DFT results

MoWB₄ (molybdenum tungsten boride) in P3̄m1, no. 164, 4 + 4 superlattice | r2SCAN meta-GGA (remark: doubtful: it includes the strain energy of another functional's geometry) | ΔHf: -0.38 eV/atom
Sc₂V₂AlGaAs₂ in P2₁, no. 4, 2 + 2 superlattice | DFT (PBEsol) | ΔHf: -0.51 eV/atom
cobalt monoboride in Cmcm, no. 63 | rev-vdW-DF2 | near-Fermi-level density of states (DOS, window half-width ≈ 0.4 eV): 0.467 states/eV per atom
AgAu intermetallic in P4/mmm, no. 123, 1 + 1 superlattice | EAM (force field) | volume per atom: 16.8 Å3/atom
MgCd₃Se₂S₂ in Cmm2, no. 35, 1 + 1 superlattice | DFT (PBE) | volume per atom: 27.1 Å3/atom
Li₂NaSi (lithium sodium silicide) in I4/mmm, no. 139 | PET-MAD-S 1.6 (machine-learned potential) | compression modulus: 31 GPa
HfGeSi₄C₆ in P3m1, no. 156, 2 + 2 superlattice | PET-OMat-S (machine-learned potential) | volume per atom: 11.7 Å3/atom
WMoSe₄ (tungsten molybdenum selenide) in P6̄m2, no. 187 | PBE+D3(BJ) | volume per atom: 19.7 Å3/atom